| formula | symmetry | method | volume [Å^3/atom] |
|---|---|---|---|
| F3HMn2 | P42/m | r²SCAN | 12.1 |
| Al4Co8Fe3Ti | Pm-3m | r²SCAN | 11.6 |
| BiNbO8Se2 | Aem2 | r²SCAN+rVV10 | 13.8 |
| BiNbO6SrTi | F-43m | r²SCAN | 12.7 |
| As4CaLi2Na3NbNi | P1 | r²SCAN+rVV10 | 19.9 |
| Cu3O12Ta2Ti2 | Pn-3 | r²SCANh | 10.7 |
| BrGe2ISi2 | P3m1 | rev-vdW-DF2 | 27.2 |
| Ba2Fe4OS5 | P21 | r²SCAN | 22.3 |